DFT results

Ti₂WAl in Fm3̄m, No. 225, neutral W-on-Al antisite defect (W(Al)), 32-atom cell, from the pure elements | PBEsol | formation energy 1.16 eV
BaAgSi(112̄0) surface in P6₃/mmc, No. 194, 8.7 Å film | r2SCAN+SOC | density of states within about 0.2 eV of the Fermi energy 0.904 states/eV per atom
Pb₄S₃Se in P2/m, No. 10, neutral Se-on-S antisite defect (Se(S)) (site 1 of 3), 32-atom cell, from the pure elements | rVV10 | formation energy 0.29 eV
Ti₆HfCN₆ in R3m, No. 160, O atom occupying a N lattice site (O(N)) (site 6 of 6), 16.7% O | PBEsol+U | density of states within about 0.4 eV of the Fermi energy 0.422 states/eV per atom
WMo in P4/nmm, No. 129, neutral W-site vacancy (V(W)) (site 1 of 2), 32-atom cell | PBEsol | density of states within about 0.4 eV of the Fermi energy 0.546 states/eV per atom
HfPdGe in Cmc2₁, No. 36 | HSE06 | density of states within about 0.4 eV of the Fermi energy 0.197 states/eV per atom
ScNi₂Al₂ in P4/nmm, No. 129, Ta atom occupying a Sc lattice site (Ta(Sc)), 1 in 8 | r2SCAN | lattice parameter a 3.790 Å | c-axis length 10.33 Å | ⟨d⟩ from the doped site to its 16 NNs 3.032 Å | volume change per atom -1.064 %
Co₂PtNi₂Al₅(110) surface in P4/mmm, No. 123, 4.0 Å film | PBEsol | surface formation energy 2.08 J/m2